First-principles data

We ran DFT (PBEsol) on SnSi2 (Pmna) and found that its density of states within about 0.4 eV of the Fermi energy is 0.139 states/eV per atom. When WReS2Te2 (Cm) (at 2 GPa) is calculated with DFT-LDA, the density of states within about 0.4 eV of the Fermi energy is 0.224 states/eV per atom. When Ti₆Al₃C₂N (P6₃22) (+1.5% equibiaxial strain in (0001), other strain components zero) is calculated with DFT (PBEsol), the density of states within about 0.4 eV of the Fermi energy is 0.391 states/eV per atom, the E_strain is 6.577 meV per atom and the direction-averaged in-plane stress σip (positive for tension) is 5.410 GPa. We ran DFT (PBEsol) on TaNb2Co2Al7 (Cm) (-0.75% uniaxial strain along [010]) and found that its density of states within about 0.4 eV of the Fermi energy is 0.663 states/eV per atom, its E_strain is 0.853 meV per atom and its tension-positive uniaxial stress is -2.286 GPa. We ran DFT-LDA on Mg₄La₄BiP₃O₂ (Amm2) and found that its density of states within about 0.4 eV of the Fermi energy is 0.457 states/eV per atom. We ran vdW-DF2 on Nb4CoPt3Al4 (Pm) and found that its density of states within about 0.4 eV of the Fermi energy is 0.641 states/eV per atom. When NbSb₆O₁₂ (R3̄) (in the NbBi₆O₁₂ lattice) is calculated with vdW-DF2, the density of states within about 0.4 eV of the Fermi energy is 0.356 states/eV per atom. When Ni12AlSi3 (P4/mmm) is calculated with AM05, the density of states within about 0.4 eV of the Fermi energy is 0.816 states/eV per atom. When chromium titanium aluminum carbide (P6₃/mmc) is calculated with DFT (PBEsol), the density of states within about 0.4 eV of the Fermi energy is 0.684 states/eV per atom, the near-EF spin polarization is 12.93 %, the Voigt–Reuss–Hill shear modulus is 140.7 GPa, the polycrystalline Young's modulus (Hill) is 336.7 GPa, the elastic tensor component C11 is 355.9 GPa and the elastic tensor component C12 is 51.01 GPa. Experiment gives it a shear modulus of 133 GPa (ceramic) and a Young's modulus of 315 GPa (ceramic). We ran vdW-DF-C09 on manganese silicon nitride (R3̄m) (remark: not the ground state) and found that its density of states within about 0.4 eV of the Fermi energy is 0.462 states/eV per atom and its max. atomic spin moment ms is 2.527 μ_B. We ran r2SCAN meta-GGA on Ba₂SrFe₃O₉ (P3̄m1) (remark: doubtful: the cell's symmetry or starting geometry may have kept it from a lower structure) and found that its density of states within about 0.4 eV of the Fermi energy is 0.158 states/eV per atom. We ran HSE06+D3(BJ) on Zr₂TiWS₈ (P3̄m1) and found that its density of states within about 0.4 eV of the Fermi energy is 0.178 states/eV per atom. We ran AM05 on Sr₄MgZn₃Ge₄ (Imm2) and found that its density of states within about 0.4 eV of the Fermi energy is 0.208 states/eV per atom. When Fe₄ZnGa (C2/m) (↑↑↓ spin order) is calculated with DFT (PBEsol), the density of states within about 0.4 eV of the Fermi energy is 0.932 states/eV per atom, the near-EF spin polarization is 5.72 %, the max. atomic spin moment ms is 2.139 μ_B and the energy referenced to the calculation started from parallel spins is 141.2 meV per Fe atom. When Y3ZnGa2 (I4/mmm) (+3% biaxial strain in the (001) plane, other dimensions held) is calculated with vdW-DF-cx, the density of states within about 0.4 eV of the Fermi energy is 0.640 states/eV per atom. When V₂MoS₈ (Cmm2) (under 0.5 GPa) is calculated with r2SCAN+D3(BJ), the density of states within about 0.4 eV of the Fermi energy is 0.318 states/eV per atom. We ran DFT-LDA on TiCr₂Co₉ (P4/mmm) and found that its density of states within about 0.4 eV of the Fermi energy is 1.211 states/eV per atom. When ordered NiAl₀.₅In₀.₅ (Pmma) (+2.4% [010]/[100] shear strain) is calculated with BEEF-vdW, the density of states within about 0.4 eV of the Fermi energy is 0.473 states/eV per atom. We ran HSE06 hybrid DFT on Ti4Ir2Si3Ge (Imma) and found that its density of states within about 0.4 eV of the Fermi energy is 0.311 states/eV per atom. When La₂Y₄Li₅Au (I4/mmm) is calculated with r2SCAN meta-GGA, the density of states within about 0.4 eV of the Fermi energy is 0.962 states/eV per atom. When Ti₂CuAl₃ (P6₃/mmc) is calculated with r2SCAN meta-GGA, the density of states within about 0.4 eV of the Fermi energy is 0.533 states/eV per atom, the near-EF spin polarization is -32.05 % and the max. atomic spin moment ms is 0.728 μ_B. When ZrScTi2V2Ru2 (P-4m2) is calculated with HSEsol, the density of states within about 0.4 eV of the Fermi energy is 0.315 states/eV per atom and the max. atomic spin moment ms is 2.542 μ_B. We ran r2SCAN+D3(BJ) on TaIr₃ (R3̄m) and found that its density of states within about 0.4 eV of the Fermi energy is 0.358 states/eV per atom and its relative energy E_rel (reference: Pm3̄m structure) is 7.37 meV per atom. When Zr2NbNi4Si4 (Imm2) is calculated with r2SCAN meta-GGA, the density of states within about 0.4 eV of the Fermi energy is 0.476 states/eV per atom. We ran HSEsol+SOC on Mg₂ZrTaN₄ (P2/m) and found that its density of states within about 0.4 eV of the Fermi energy is 0.171 states/eV per atom. We ran DFT (PBEsol) on Ba₃MnSb₂O₆ (P3̄m1) (under 6 GPa) and found that its density of states within about 0.4 eV of the Fermi energy is 0.186 states/eV per atom, its near-EF spin polarization is 32.82 % and its max. atomic spin moment ms is 3.830 μ_B. When Mn₅Sn₆ (Immm) (in the Mn₅Ga₆ lattice) is calculated with DFT (PBEsol), the density of states within about 0.4 eV of the Fermi energy is 0.890 states/eV per atom, the near-EF spin polarization is -35.68 % and the max. atomic spin moment ms is 1.528 μ_B. We ran vdW-DF2 on WMo₂SnSe₈ (P3m1) (in the WMo₂VSe₈ lattice) and found that its density of states within about 0.4 eV of the Fermi energy is 0.279 states/eV per atom. When HfTa₅C₃Ge₃ (P3m1) is calculated with WC, the density of states within about 0.4 eV of the Fermi energy is 0.587 states/eV per atom. When HfZrB (P2₁/m) (ordered P21/m structure with 54% unlike-atom pairs) is calculated with r2SCAN meta-GGA, the density of states within about 0.4 eV of the Fermi energy is 0.568 states/eV per atom and the energy difference ΔE with respect to the P2/m ordered configuration is 2.486 meV per atom. We ran revTPSS on ordered Mo₀.₅W₀.₅Si₂ (P4/nmm) and found that its density of states within about 0.4 eV of the Fermi energy is 0.106 states/eV per atom. We ran r2SCAN meta-GGA on La₂Pt₈NiPd (P6/mmm) and found that its density of states within about 0.4 eV of the Fermi energy is 0.682 states/eV per atom.